{"formula": "tetragonal Mg₄Ga₂N", "sg": "I4₁/amd, #141", "case": "(110) surface plane, 7.5 Å thick", "xc": "PBEsol", "remark": "doubtful", "DOS near EF (about ±0.2 eV) [states/eV per atom]": 0.432}
{"formula": "cubic LaYAg₂", "sg": "Fm3̄m, #225", "xc": "PBEsol", "DOS near EF (about ±0.2 eV) [states/eV per atom]": 0.877, "mean Fermi velocity ⟨vF⟩ [10⁵ m/s]": 3.293, "arithmetic mean of the Voigt and Reuss shear moduli [GPa]": 20.32, "Young's modulus E in the Hill approximation [GPa]": 55.22, "stiffness matrix element C11 [GPa]": 84.88, "stiffness matrix element C12 [GPa]": 55.51}